DFT results

PBEsol on rescaled r2SCAN geometries predicts that an isolated 1.11 nm thick (0001) slab of MoP (P-6m2) (7 atomic layers, both faces Mo-terminated, with 5.5 F atoms/nm² adsorbed in an ordered layer on the top face, 300 K, current along [11-20]) (remark: not checked against measurements; functionals differ widely on its moments) has a ballistic conductance per width of 8.24 G₀/nm, a ballistic conductance per cross-sectional area of 0.577 ×10¹⁵ S/m², a ratio to the bulk's ballistic conductance per area of 0.920, a ratio to the bulk's conductivity (at the same constant relaxation time) of 0.378 and a ratio to the clean film's ballistic conductance (along the same crystal direction) of 0.847.
RPBE on rescaled r2SCAN geometries gives an isolated 3.1 nm thick (111) slab of Cu (Fm-3m) (15 atomic layers, 300 K, current along [1-21]) (remark: not checked against measurements) a ballistic conductance per width (Fermi level shifted by -0.2 eV) of 41.6 G₀/nm, a ballistic conductance per width (Fermi level shifted by -0.1 eV) of 42.0 G₀/nm, a ballistic conductance per width (Fermi level shifted by +0.1 eV) of 42.6 G₀/nm and a ballistic conductance per width (Fermi level shifted by +0.2 eV) of 42.7 G₀/nm.
RPBE on rescaled r2SCAN geometries gives an isolated 1.78 nm thick (110) slab of Mo (Im-3m) (8 atomic layers, with 7.1 H atoms/nm² adsorbed in an ordered layer on the top face, 300 K, current along [001]) (remark: not checked against measurements) a ballistic conductance per width of 26.9 G₀/nm, a ballistic conductance per cross-sectional area of 1.16 ×10¹⁵ S/m², a ratio to the bulk's ballistic conductance per area of 0.931, a ratio to the bulk's conductivity (at the same constant relaxation time) of 0.714 and a ratio to the clean film's ballistic conductance (along the same crystal direction) of 0.862.
r²SCAN predicts that an isolated 0.38 nm thick (100) slab of Rh (Fm-3m) (2 atomic layers, 300 K, current along [001]) (remark: not checked against measurements; magnetic here, unlike the bulk, perhaps spuriously; functionals differ widely on its moments) has a ballistic conductance per width (Fermi level shifted by -0.2 eV) of 8.88 G₀/nm, a ballistic conductance per width (Fermi level shifted by -0.1 eV) of 8.97 G₀/nm, a ballistic conductance per width (Fermi level shifted by +0.1 eV) of 10.4 G₀/nm and a ballistic conductance per width (Fermi level shifted by +0.2 eV) of 10.7 G₀/nm.
RPBE on rescaled r2SCAN geometries gives a free-standing 1.17 nm thick (001) film of TaAs (I41md) (8 atomic layers, unlike faces with the top one Ta-terminated, 300 K, current along the more conductive in-plane <100> axis) (remark: not checked against measurements; a lower magnetic state may have been missed) a ballistic conductance per width of 5.11 G₀/nm, a ballistic conductance per cross-sectional area of 0.335 ×10¹⁵ S/m², a ratio to the bulk's ballistic conductance per area of 8.27, a ratio to the bulk's conductivity (at the same constant relaxation time) of 5.29 and a share of the ballistic conductance in the majority spin channel of 50 %.
PBEsol on rescaled r2SCAN geometries predicts that a free-standing 1.04 nm thick (100) film of RuAl (Pm-3m) (7 atomic layers, both faces Al-terminated, 300 K, current along [010]) (remark: not checked against measurements) has a ballistic conductance per width (Fermi level shifted by -0.2 eV) of 14.8 G₀/nm, a ballistic conductance per width (Fermi level shifted by -0.1 eV) of 13.3 G₀/nm, a ballistic conductance per width (Fermi level shifted by +0.1 eV) of 8.99 G₀/nm and a ballistic conductance per width (Fermi level shifted by +0.2 eV) of 8.40 G₀/nm.
PBEsol + non-self-consistent spin-orbit coupling on rescaled r2SCAN geometries predicts that an isolated 1.22 nm thick (11-20) slab of Ru (P6₃/mmc) (9 atomic layers, 300 K, current along [1-100]) (remark: not checked against measurements; functionals differ widely on its moments) has a ballistic conductance per width (Fermi level shifted by -0.2 eV) of 9.76 G₀/nm, a ballistic conductance per width (Fermi level shifted by -0.1 eV) of 11.4 G₀/nm, a ballistic conductance per width (Fermi level shifted by +0.1 eV) of 11.0 G₀/nm and a ballistic conductance per width (Fermi level shifted by +0.2 eV) of 11.8 G₀/nm.
PBEsol + non-self-consistent spin-orbit coupling on rescaled r2SCAN geometries predicts that an isolated 0.48 nm thick (111) slab of Ta (Im-3m) (5 atomic layers, 300 K, current along [1-21]) (remark: not checked against measurements; functionals differ widely on its moments) has a ballistic conductance per width of 4.11 G₀/nm, a ballistic conductance per cross-sectional area of 0.672 ×10¹⁵ S/m², a ratio to the bulk's ballistic conductance per area of 0.369 and a ratio to the bulk's conductivity (at the same constant relaxation time) of 0.210.
r²SCAN predicts that an isolated 0.68 nm thick (110) slab of Ir (Fm-3m) (5 atomic layers, 300 K, current along [1-10]) (remark: not checked against measurements; magnetic here, unlike the bulk, perhaps spuriously; functionals differ widely on its moments) has a ballistic conductance per width (Fermi level shifted by -0.2 eV) of 13.1 G₀/nm, a ballistic conductance per width (Fermi level shifted by -0.1 eV) of 12.6 G₀/nm, a ballistic conductance per width (Fermi level shifted by +0.1 eV) of 14.7 G₀/nm and a ballistic conductance per width (Fermi level shifted by +0.2 eV) of 15.7 G₀/nm.
RPBE on rescaled r2SCAN geometries gives an isolated 1.21 nm thick (110) slab of AlNi (Pm-3m) (6 atomic layers, with 8.6 O atoms/nm² adsorbed in an ordered layer on the top face, 300 K, current along [1-10]) (remark: not checked against measurements) a ballistic conductance per width of 7.70 G₀/nm, a ballistic conductance per cross-sectional area of 0.483 ×10¹⁵ S/m², a ratio to the bulk's ballistic conductance per area of 0.484, a ratio to the bulk's conductivity (at the same constant relaxation time) of 0.328 and a ratio to the clean film's ballistic conductance (along the same crystal direction) of 0.554.
r²SCAN gives an isolated 1.12 nm thick (111) slab of CoSi₂ (Fm-3m) (11 atomic layers, both faces Si-terminated and cut 1.53 Å above the next Si layer, 300 K, current along [1-21]) (remark: not checked against measurements) a ballistic conductance per width (Fermi level shifted by -0.2 eV) of 11.5 G₀/nm, a ballistic conductance per width (Fermi level shifted by -0.1 eV) of 10.4 G₀/nm, a ballistic conductance per width (Fermi level shifted by +0.1 eV) of 10.4 G₀/nm and a ballistic conductance per width (Fermi level shifted by +0.2 eV) of 10.2 G₀/nm.
RPBE on rescaled r2SCAN geometries predicts that an isolated 1.02 nm thick (100) slab of Al₃Sc (Pm-3m) (5 atomic layers, both faces Al-terminated, with 6 O atoms/nm² adsorbed in an ordered layer on the top face, 300 K, current along [010]) (remark: not checked against measurements) has a ballistic conductance per width (Fermi level shifted by -0.2 eV) of 4.32 G₀/nm, a ballistic conductance per width (Fermi level shifted by -0.1 eV) of 4.79 G₀/nm, a ballistic conductance per width (Fermi level shifted by +0.1 eV) of 5.79 G₀/nm and a ballistic conductance per width (Fermi level shifted by +0.2 eV) of 5.77 G₀/nm.